r2SCAN+rVV10 run on Ga₂TaO₃ in P-31m finished: heat of formation = -1.9 eV/atom
r2SCAN run on Lu₄Cu₃ZnSn₄ in P-43m finished: heat of formation = -0.6 eV/atom
HSEsol run on LiThAgAs₂ in P3m1 finished: heat of formation = -1.0 eV/atom
r2SCAN run on Li₆BeO₄ in P6₃mc finished: heat of formation = -2.2 eV/atom
r2SCAN run on half-Heusler MgAuSn in F-43m finished: heat of formation = -0.5 eV/atom
r2SCAN run on RbKHfTaON₃ in R3m finished: heat of formation = -1.5 eV/atom
r2SCAN run on La₃Ti₂Ge₂Si₂N₁₁ in Pba2 finished: heat of formation = -1.3 eV/atom
rev-vdW-DF2 run on LiMg₂SbP in Cm finished: heat of formation = -0.6 eV/atom